TaW3S3Se5 (space group P3m1), neutral H interstitial, 36-atom cell, from the pure elements; DFT-LDA (remark: doubtful: it includes the strain energy of another functional's geometry); formation energy: -1.2 eV
MgMnBi2S4Cl2 (space group C2/m); GGA-PBEsol (remark: not the ground state); formation energy: -0.9 eV per atom
CaPS3, C incorporated on the P sublattice (C_P) in a sheet, on 1 of 6 sublattice sites; N12-SX (remark: doubtful: the cell's symmetry or starting geometry may have kept it from a lower structure); ionization energy: 7.3 eV
HfMoN (space group P4/nmm), Zr incorporated on the Hf sublattice (Zr_Hf), 25% Zr doping; GGA-PBEsol; density of states within about 0.4 eV of the Fermi level: 0.423 states/eV per atom